Al4Au3SbSr2 [P-4m2, No. 115], neutral gold vacancy (4-fold site), pure-element reservoirs, 30-atom supercell / DFT-r2SCAN (remark: doubtful: it includes the strain energy of another functional's geometry) / E_form 0.82 eV
LiNbO6Sc2 [R3, No. 146] / DFT-HSE06 / computed largest energy gap near the Fermi level 5.529 eV / computed gap between the highest occupied and lowest unoccupied levels 5.529 eV
AuInPd2Sn2 [P-3m1, No. 164] / DFT-PBEsol / N(E) within ~0.2 eV of E_F 0.371 states/eV per atom
Cd3O2ZnZr8 [P1, No. 1] / DFT-r2SCAN / E_f -0.91 eV per atom
Co2Hf2Ir, film with its surfaces parallel to the (100) planes, approximately 10 Å thick, indexed in the ordered unit cell, with Fe on the outermost Co sites / HSEsol (remark: doubtful) / work function 3.45 eV
CaCu6Mg6 [C2/m, No. 12], neutral copper vacancy (site 1 of 2), pure-element reservoirs, 26-atom supercell / PET-OMat-S (machine-learned potential) / E_form 0.90 eV
IrPtRaSe6 [P312, No. 149] / DFT-PBEsol / N(E) within ~0.4 eV of E_F 0.745 states/eV per atom
O4VY [I4_1/amd, No. 141], vanadium-site arsenic, sublattice concentration 1/8 / AM05 (remark: doubtful: it includes the strain energy of another functional's geometry) / energy of substitution 3.81 eV
Al8AsN2P4Sb [Amm2, No. 38] / DFT-PBEsol / N(E) within ~0.4 eV of E_F 0.076 states/eV per atom / mixing energy relative to Al4NP2As and Al4NP2Sb in the Pmm2 structure 6.767 meV per atom
Au3La2Pd2 [C2/m, No. 12], neutral palladium-on-gold antisite defect (12-fold site), pure-element reservoirs, 28-atom supercell / vdW-DF2 (remark: doubtful: it includes the strain energy of another functional's geometry) / E_form -0.15 eV
Mg2Sc3Cu [P4/mmm], (110) surface, 6.9 Å film / DFT-r2SCAN / γ_surf 1.21 J/m²
CoCu7 [P2_1/m, No. 11] / DFT-HSE06 (remark: doubtful: it includes the strain energy of another functional's geometry) / E_f 0.05 eV per atom